Simulation summary

Compound, Symmetry, System, Functional, Remark, Result
Na2Hg2CSe, P-6m2, -, MACE-MPA-0 (machine-learned potential), -, lowest Γ-point phonon frequency excluding acoustic modes (imaginary reported as negative) -58.57 cm^-1
Ga4PAsSb2, P1, P1 order with 54% unlike pairs, PBE, -, V/N 25.9 Å³/atom
L12 MgAg3, Pm-3m, -, EAM (force field), -, "polycrystalline longitudinal sound velocity 3.764 km/s; speed of sound (shear waves, polycrystal) 1.629 km/s; ΘD (elastic) 208.4 K"
AuSbTe2, R3m, -0.5% biaxial strain in the (0001) plane, PBE, -, εzz (z normal to the (0001) plane) 0.772 %
BaSrHfTiO6, Pmmm, -, PBEsol, -, calculated band gap 2.40 eV
Cr3SiO8, Pmmm, -, MS2, -, net magnetization 0.50 Bohr magnetons per atom
KVH3, Pm-3m, -, PBE, -, enthalpy of formation -0.05 eV per atom
NaSb, P4/mmm, -, r2SCAN, -, density of states within about 0.2 eV of the Fermi energy 0.292 states/eV per atom; mean Fermi velocity ⟨vF⟩ 12.04 10⁵ m/s
Ti4S2Se3Te3, P3m1, -, LDA, -, density of states within about 0.4 eV of the Fermi energy 0.650 states/eV per atom
CoNi3Si8, Pmmm, -, PBE, -, V/N 13.2 Å³/atom
A15 V3Au, Pm-3n, -, vdW-DF-cx, -, density of states within about 0.2 eV of the Fermi energy 1.772 states/eV per atom
CdHgS2, P3m1, +1.6% biaxial strain in the (10-10) plane, LDA, without LO-TO splitting, top zone-centre optical mode 304 cm^-1
Li4InGe, P-6m2, -, PBEsol, -, enthalpy of formation -0.24 eV per atom
Zr2CN, P4/mmm, +2.25% uniaxial strain along [100], PBEsol, -, electronic density of states at the Fermi level N(EF) 0.245 states/eV per atom; mean Fermi velocity ⟨vF⟩ 7.920 10⁵ m/s; strain energy Es 7.725 meV/atom; axial stress under uniaxial loading (tensile positive) 8.953 GPa
RhCoAl2, P4/mmm, -, SevenNet-0 (machine-learned potential), -, lowest Γ-point phonon frequency excluding acoustic modes (imaginary reported as negative) 121.0 cm^-1
MnIn2O4, Fd-3m, -, r2SCAN, -, maximum local spin moment 4.520 μ_B